La_Hf in a stack of (010)-oriented m-HfO$_{2}$ between (001)-oriented TiN electrodes (within the monoclinic HfO$_{2}$ layer, d = 10.6 Å from the electrode's outermost plane, interface 1, 7 O neighbours, 9.4×10¹³ cm^-2) was studied in r2SCAN (remark: one site in one model; not checked against measurements), where its formation energy at the electrode's Fermi level (against double hcp La and hcp Hf) equals 0.83 eV.

Within r2SCAN on HSE06 geometries, the H$_{\mathrm{i}}$–F$_{\mathrm{i}}$ pair in alpha-quartz SiO$_{2}$ (charge -1, spin 1/2, about C1 symmetry, nucleus: O with 2 Si at 1.61 Å, 2.31 Å from the atom with the most spin) (remark: this charge is never the stable one) is found to have a quadrupole coupling eQVzz/h of ¹⁷O of -5.28 MHz and a net spin on the atom (in its Voronoi cell) of 0.029 electrons.

An Al atom (in AlCl; bonded to Cl, and to 2 O of the surface) of the adsorbed product of the step O-H* + O-AlCl2* → (O)2AlCl* + HCl (earlier: AlCl3 monomer binds at O-H and loses Cl as HCl) on (2×1)-reconstructed Si(100) surface with one Si–OH and one Si–H per dimer, all Si–OH on the same side of the row (adsorbed at a surface density of 0.85 × 10¹⁴ per cm²) was studied in r2SCAN+rVV10 (remark: the product may have lower forms), where its bond length Al-Cl equals 2.07 Å, its shortest bond length Al-O (to the surface) equals 1.69 Å, its longest bond length Al-O (to the surface) equals 1.70 Å and its height above the adsorbate-free surface's top heavy atom equals 0.7 Å.

A Zn atom (neighbours O at 1.90, 1.99, 2.03 and 2.09 Å; nearest metal Ga at 3.03 Å; 4.69 Å from the defect) at an O vacancy holding one H (charge 0; as H on metal; the missing O was bonded to 1 In, 1 Ga and 1 Zn; nearest metals Zn at 1.9 Å, In at 2.2 Å, Ga at 2.9 Å, Zn at 3.3 Å and Zn at 3.7 Å) in amorphous In-Ga-Zn oxide (In:Ga:Zn = 1:3:2) was studied in HSE06 on r2SCAN geometries (remark: a learned potential made the glass; this form is never the stable one in HSE06), where its net s spin on the atom (in its PAW sphere) equals 0.003 electrons, its net p spin on the atom (in its PAW sphere) equals 0.003 electrons and its net d spin on the atom (in its PAW sphere) equals 0.001 electrons.

the gas-phase ion-pair formation e⁻ + SiH(OEt)3 → Si(OEt)3⁺ + H⁻ + e⁻ was studied in ωB97M-V//ωB97X-D3(BJ) (remark: not checked against measurements), where its thermochemical threshold energy at 0 K equals 9.10 eV.

the aqueous half-reaction [VO3Cl]²⁻ + H2O + H⁺ + e⁻ ⇌ [VOCl(OH)3]²⁻ was studied in LC-ωPBE-D3(BJ)/SMD//B3LYP-D4 with no outer waters (remark: the same calculation in ωB97M-V/SMD missed its lab check; the method's mean absolute error on like measurements is 0.44 V), where its standard reduction potential vs SHE equals 0.58 V.

Within HSE06, an O vacancy (charge +1; the missing O was bonded to 1 In and 2 Zn; nearest metals Zn at 2.0 Å, In at 2.2 Å, Zn at 2.9 Å, Ga at 3.1 Å and Ga at 3.3 Å) in a-InGaZnO$_{4}$ at a low density of 5.24 g/cm³ (remark: not checked against measurements; a learned potential made the glass; it may ionize in a larger cell) is found to have an energy relative to the mean of the two neighbouring charge states (positive if this form is never stable) of 0.13 eV.

acid attack by aqueous H$_{3}$O⁺ on the silicon nitride model cluster Si(NH$_{2}$)$_{3}$-NHSiF$_{3}$ with hydrolysis of its Si–N bond (1 M etchant, 3 more waters treated explicitly, associative channel) was studied in ωB97M-V/SMD//B3LYP-D4 (remark: this method missed its lab check), where its electronic energy of the reactant complex relative to the separated reactants equals -79.2 kJ/mol, its electronic energy of the first intermediate relative to the separated reactants (adduct) equals -101.4 kJ/mol, its electronic energy of the second transition state relative to the separated reactants (3 H transfers) equals -77.0 kJ/mol, its electronic energy of the second intermediate relative to the separated reactants (adduct) equals -152.4 kJ/mol, its electronic energy of the third transition state relative to the separated reactants (Si-O forms) equals -106.5 kJ/mol and its electronic energy of the third intermediate relative to the separated reactants (adduct) equals -128.9 kJ/mol.

antiparallel bilayer SnSe$_{2}$ halfway between the AbC AcB and AbC BaC stackings (4 GPa pressure applied perpendicular to the layers, first letter is the lowest site, anion sites in capitals) was studied in r2SCAN+rVV10 (remark: not checked against measurements), where its energy (enthalpy) relative to AbC AcB stacking equals 61.06 meV per unit cell and its interlayer spacing between the facing atomic planes equals 2.750 Å.

The point defect Vac$_{\mathrm{Si}}$ in zinc-blende SiGe (ordered compound, not a random alloy, M$_{tot}$(q = -2) = 2 μB, M$_{tot}$(q = -3) = 1 μB) was studied in HSE06 (remark: the spin is unsure; from an extrapolated curve; such barriers missed their lab check, and real ones can be far lower), where its classical capture barrier from the configuration-coordinate curves (hole capture at charge -3) equals 2.38 eV.

Within B2GP-PLYP-D3(BJ)//ωB97X-D3(BJ), the appearance of Br⁺ from gaseous CH$_{3}$Br under electron impact (co-products: CH$_{3}$ + 2 e⁻) (remark: this method's mean absolute error is over its lab check's limit) is found to have a thermochemical threshold energy at 0 K of 14.52 eV.

gaseous Te(iPr) (name: isopropyltellurium) was studied in PBE0-D3(BJ)//ωB97X-D3(BJ) (remark: not checked against measurements; a structure keeps a stray imaginary mode), where its vertical ionization energy equals 8.06 eV, its adiabatic ionization energy equals 8.04 eV, its vertical electron affinity equals 1.66 eV and its adiabatic electron affinity equals 1.70 eV.

Within HSE06, the point defect He$_{\mathrm{i}}$ in o-HfO$_{2}$ [Pca2$_{1}$, no. 29] (ground-state configuration along the migration path) (remark: a rival form or path lies close; not checked against measurements) is found to have a lowest principal value of the elastic dipole (positive if it expands the crystal) (charge 0) of 4.3 eV, a middle principal value of the elastic dipole (positive if it expands the crystal) (charge 0) of 5.9 eV and a highest principal value of the elastic dipole (positive if it expands the crystal) (charge 0) of 7.7 eV.

the reaction Si2* → 2 Si* on Si-terminated C54-TiSi2(111) was studied in harmonic transition-state theory on RPBE//rev-vdW-DF2 (remark: the saddle has no imaginary mode on a rigid slab; the surface itself rearranges), where its log10 of the forward rate constant in s⁻¹ (200 °C) equals 7.4, its log10 of the forward rate constant in s⁻¹ (300 °C) equals 8.3 and its log10 of the forward rate constant in s⁻¹ (400 °C) equals 9.0.

the first intermediate in the aqueous cleavage of the Si-Ge bond of SiH2(OH)-Ge(SiH3)3 (a cluster model of SiGe) by F⁻ (3 further explicit waters, etchant at 1 mol/L, associative path; at this point: adduct) was studied in ωB97M-V/SMD//B3LYP-D4, where its Si-Ge Wiberg bond order (bond to the leaving group) equals 0.65, its intrinsic atomic orbital charge on the central Si equals 1.16 e, its intrinsic atomic orbital charge on the leaving Ge equals -0.43 e and its Si-F Wiberg bond order (new bond) equals 0.40.

Within PBEsol on r2SCAN+rVV10 geometries, rutile-type TiO$_{2}$ with 2 substitutional Sc on the Ti sublattice and 1 vacancy on the O sublattice per 8-formula-unit cell (film orientation: (101), in-plane lattice: clamped to RuO$_{2}$, space group: P1, configuration: lowest in energy found, axes: ideal rutile cell) (remark: not checked against measurements) is found to have a mean Born effective charge of Ti along a of 5.59 e, a mean Born effective charge of Ti along b of 5.37 e, a mean Born effective charge of Ti along c of 6.17 e, a mean Born effective charge of Sc along a of 4.36 e, a mean Born effective charge of Sc along b of 4.19 e and a mean Born effective charge of Sc along c of 4.90 e.